We ran LDA on r2SCAN+rVV10 geometries on the 180° domain wall on (010) in polar orthorhombic (Pca21) HfO₂ (tetragonal pattern retained, half-cell shift of the polar layers, εa = 0% and εb = -1.5% normal to the polar axis) (remark: not checked against measurements) and found that its domain-wall energy is 447.9 mJ/m² and its Eb for whole-wall migration by one step, oxygen staying within its cation tetrahedron is 139.0 mJ/m².
When the 180° domain wall on (010) in polar orthorhombic (Pca21) ZrO2 (with the tetragonal pattern kept and the polar layers in register) is calculated with r²SCAN (remark: not checked against measurements; the cell's two walls differ), the domain-wall energy is 296 mJ/m² and the barrier for the whole domain wall to move one step, with oxygen crossing the cation plane is 489.4 mJ/m².
When the 180° domain wall on (110) in polar orthorhombic (Pca21) Hf₀.₅Zr₀.₅O₂ (with the tetragonal pattern kept and the polar layers in register, cations ordered in planes that alternate along b) is calculated with HSE06 on r2SCAN+rVV10 geometries (remark: not checked against measurements), the domain-wall energy is 301.9 mJ/m² and the Eb for whole-wall migration by one step, oxygen staying within its cation tetrahedron is 52.6 mJ/m².
We ran GGA-PBEsol on the 180° domain boundary on (213̄0) in wurtzite AlN (an IDB* broken by a kink at every 2.5 cells, which steps forward by shifting these kinks along, with both directions across the polar axis strained by -4%) (remark: not checked against measurements) and found that its domain-wall energy is 346.9 mJ/m², its Peierls barrier of the domain wall per unit area is 284.4 mJ/m² and its polarization change across the domain wall is 308.6 μC/cm².